Calculated properties

Crystal; System; Functional; Remark; Ea for the wall step through the defect, easier direction [eV]; ΔE‡ of the domain-wall step through the defect, harder direction [eV]; Highest overall energy barrier for domain-wall motion past the defect in the easier direction [eV]; Ea for domain-wall motion past the defect (overall, hard direction) [eV]
Mn dopant on the Al sublattice at the (11-20)-plane 180° domain wall in wurtzite AlN; armchair domain wall, defect charge -1, wall area per defect 107 Å², moving as a flat plane; r²SCAN on r²SCAN+rVV10 geometries; "not checked against measurements; uncorrected for its images' field, which can attract the wall"; 1.954; 1.954; 2.153; 2.153
phosphorus substituted on the hafnium site at the 180° domain wall on (010) in ferroelectric Pca2_1 Hf0.5Zr0.5O2; X2^- mode changes sign across the DW, polar layers unshifted (locally Pbca), [001] layered cation ordering, q = +1, site (0, 0, 0) in the nonpolar reference cell, 1 defect/53 Å² of DW, DW motion by O shifts across the cation plane; r²SCAN on r²SCAN+rVV10 geometries; "not checked against measurements; the defect partly reverses its neighbours; a lower path may be missing; uncorrected for its images' field, which can attract the wall"; 1.204; 1.426; 1.828; 1.829